Computed values

Task: estimate the DFT (LDA) result for the (010) surface of Al1 In2 N2 P1 [Imm2, #44] (7.5 Å film).
Answer: E_vac − EF 4.28 eV

Task: estimate the r²SCAN+D3(BJ) result for the (001) surface of F1 O1 V1 [P4_12_12, #92] (12.1 Å film).
Answer: conduction band minimum below the vacuum level 3.65 eV

Q: What does rev-vdW-DF2 give for the (100) surface of Ca1 Ga2 Ni2 [P4/nmm, #129] (8.2 Å film)?
A: The D(E) averaged from about 0.2 eV below to about 0.2 eV above EF is 0.578 states/eV per atom.

Q: What does hybrid DFT (HSE06) give for Mo4Cr2S4AsSe7 [Cm] (middle pair)?
A: The calculated highest occupied to lowest unoccupied eigenvalue gap is 0.000 eV, the total magnetic moment per cell is 8 μB and the max. atomic spin moment ms is 2.716 μB.

Q: What does r²SCAN+rVV10 give for chromium incorporated on the tantalum sublattice (CrTa) in thoreaulite (Ta2SnO6) (1 in 8)?
A: The total magnetic moment per cell is 1 μB.

Task: estimate the HSE03 result for P1 Sc5 Se4 [I4/m, #87].
Answer: D(E) averaged from about 0.2 eV below to about 0.2 eV above EF 0.384 states/eV per atom

Task: estimate the DFT (r2SCAN) result for a neutral oxygen vacancy defect (VO) (site 4 of 4) in ordered LuTa0.5Nb0.5O4 [P2, #3] (24-atom cell, from the pure elements).
Answer: defect formation energy 6.58 eV

Task: estimate the mBJ result for rubidium incorporated on the strontium sublattice (RbSr) in Co1 O6 Sr2 Ta1 [Fm-3m, #225] (1 in 8).
Answer: total magnetic moment per cell 1 μB and max. atomic spin moment ms 0.059 μB

Q: What does r²SCAN+D3(BJ) give for a sheet of Se4 Sn1 Ta1 [C2/m, #12] (1 layer)?
A: The D(E) averaged from about 0.2 eV below to about 0.2 eV above EF is 0.416 states/eV per atom.

Q: What does DFT (r2SCAN) give for Mg1 Sn2 Y1 [P4/mmm, #123]?
A: The D(E) averaged from about 0.4 eV below to about 0.4 eV above EF is 0.463 states/eV per atom.

Q: What does DFT (LDA) give for CdZn4Se4Te [Imm2] (remark: doubtful)?
A: The harmonic mean of the directional hole effective masses is 0.536 m0.

Q: What does optB88-vdW give for gold incorporated on the platinum sublattice (AuPt) (site 1 of 3) in Cu8 Ni3 Pt5 [C2/m, #12] (1 in 15)?
A: The D(E) averaged from about 0.4 eV below to about 0.4 eV above EF is 0.746 states/eV per atom.